First-principles data

Compound & Symmetry & Case & Theory & Remark & Result \\
\hline
monoclinic YAl3N4 & No. 8 & Mo substitutional on Al, ordered alloy, Wyckoff position 2a, coordinated by 4 N at an average distance of 1.95 Å & r²SCAN & this charge state isn't settled & nearest-neighbour Mo–N distance, charge state 0 1.95 angstrom; Mo off-site displacement, q = 0 0.19 angstrom; nearest-neighbour Mo–N distance, charge state -1 2.01 angstrom; Mo off-site displacement, q = -1 0.22 angstrom \\
wurtzite indium nitride & - & Mo substitutional on In & DD-RSH-CAM & - & nearest-neighbour Mo–N distance, charge state +3 1.85 angstrom; Mo off-site displacement, q = +3 0.01 angstrom \\
monoclinic ordered In0.125Al0.875N & No. 8 & interstitial Mo, ordered alloy & DD-RSH-CAM & - & nearest-neighbour Mo–N distance, charge state +5 1.76 angstrom; nearest-neighbour Mo–N distance, charge state +4 1.76 angstrom; nearest-neighbour Mo–N distance, charge state +3 2.08 angstrom; nearest-neighbour Mo–N distance, charge state +2 2.10 angstrom; nearest-neighbour Mo–N distance, charge state +1 2.23 angstrom; nearest-neighbour Mo–N distance, charge state 0 2.25 angstrom \\
wurtzite aluminum nitride & - & Mo substitutional on Al & DD-RSH-CAM & - & nearest-neighbour Mo–N distance, charge state +3 1.84 angstrom; Mo off-site displacement, q = +3 0.03 angstrom; nearest-neighbour Mo–N distance, charge state +2 1.88 angstrom; Mo off-site displacement, q = +2 0.09 angstrom; nearest-neighbour Mo–N distance, charge state +1 1.96 angstrom; Mo off-site displacement, q = +1 0.14 angstrom \\